{"compound": "lead oxide (PbO)", "space_group": "I4/mmm, #139", "method": "DFT-r2SCAN", "enthalpy of formation [eV/atom]": -1.2, "experimental value": "PbO (litharge, P4/nmm): formation enthalpy = -219 kJ/mol (298 K)"}
{"compound": "BaSO4", "space_group": "Pnma, #62", "system": "(101) surface", "method": "DFT-r2SCAN", "surface energy γ [J/m2]": 0.5}
{"compound": "Y4GaTe3", "space_group": "P4122", "method": "DFT-r2SCAN", "calculated bandgap energy [eV]": 0.0}
{"compound": "intermetallic NdNiGa", "space_group": "P4/nmm, #129", "system": "(001) surface, no spin", "method": "DFT-r2SCAN", "surface energy γ [J/m2]": 0.6}
{"compound": "SrTa2Sb2O9", "space_group": "R32, #155", "method": "DFT-r2SCAN", "G [GPa]": 27, "E-modulus [GPa]": 62}
{"compound": "PdAsTe", "space_group": "P213", "method": "DFT-r2SCAN", "calculated density [g/cm³]": 7.94, "decomposition energy ΔEd (compound minus competing phases) [meV atom⁻¹]": 32, "energy of cohesion [eV/atom]": 3.38, "N(EF) [per eV per atom]": 0.51}
{"compound": "ordered K1.5Na0.5SO4", "space_group": "P-3m1, #164", "method": "DFT-r2SCAN", "enthalpy of formation [eV/atom]": -2.0}
{"compound": "intermetallic Fe3Rh2Ga", "space_group": "P4/mmm, #123", "method": "DFT-r2SCAN", "net spin moment [μB per atom]": 1.6}
{"compound": "NaNiCoO4", "space_group": "C2/m", "system": "(001) surface, no spin", "method": "r2SCAN+U+rVV10", "remark": "may be polar", "surface energy γ [J/m2]": 0.7}
{"compound": "gallium aluminum sulfide (GaAlS3)", "space_group": "Pnma, #62", "method": "r2SCAN+rVV10", "bulk modulus B [GPa]": 49}
{"compound": "sodium scandium selenide (NaScSe2)", "space_group": "R-3m, #166", "method": "DFT-HSE06", "enthalpy of formation [eV/atom]": -1.8}
{"compound": "bismuth magnesium oxide (Bi2MgO5)", "space_group": "Pbca, #61", "method": "DFT-HSE06", "calculated minimum direct band gap [eV]": 1.68, "calculated Eg^SOC [eV]": 1.67}
{"compound": "TlFe7Sc15GeS32", "space_group": "Cm, #8", "method": "DFT-r2SCAN", "net spin moment [μB per atom]": 0.1}
{"compound": "manganese iron titanium oxide (MnFeTi2O6)", "space_group": "P1, #1", "method": "r2SCAN+U", "calculated density [g/cm³]": 4.66, "decomposition energy ΔEd (compound minus competing phases) [meV atom⁻¹]": 0}
{"compound": "sodium bismuth sulfide (Na5Bi4S9)", "space_group": "I4/mmm, #139", "system": "(112) surface", "method": "r2SCAN+rVV10", "work function [eV]": 5.0}
{"compound": "Sn4SbTe3", "space_group": "I4/mmm, #139", "method": "r2SCAN+rVV10", "enthalpy of formation [eV/atom]": -0.2}
{"compound": "intermetallic CaNi10Zn19", "space_group": "P-1, #2", "method": "DFT-r2SCAN", "atomic volume [A^3/atom]": 13}
{"compound": "Al7As5S3", "space_group": "Pmc2_1, #26", "system": "As-site Ge (GeAs)", "method": "r2SCAN+rVV10, against HSE06's band edges", "depth of the impurity acceptor level above the top of the valence band [eV]": 0.64, "distance of the deepest charge transition level from the closer band edge [eV]": 0.64}
{"compound": "HgSiI2", "space_group": "Pmma, #51", "system": "(201) surface", "method": "r2SCAN+rVV10", "surface energy γ [J/m2]": 0.1}
{"compound": "potassium lanthanum hafnium oxide (KLaHf2O6)", "space_group": "P2_1/m, #11", "method": "DFT-HSE06", "atomic volume [A^3/atom]": 14}
{"compound": "platinum titanium vanadium oxide (PtTi16V7O40)", "space_group": "P-1, #2", "method": "r2SCAN+U", "atomic volume [A^3/atom]": 11}
{"compound": "MgSc2O4", "space_group": "Fd-3m", "method": "DFT-HSE06", "atomic volume [A^3/atom]": 12}
{"compound": "AgBi15O8F32", "space_group": "P1, #1", "method": "r2SCAN+rVV10", "calculated density [g/cm³]": 8.62, "decomposition energy ΔEd (compound minus competing phases) [meV atom⁻¹]": 33, "energy of cohesion [eV/atom]": 3.96}
{"compound": "gallium aluminum arsenide (GaAl2As3)", "space_group": "Cmc2_1, #36", "method": "r2SCAN+rVV10", "atomic volume [A^3/atom]": 23}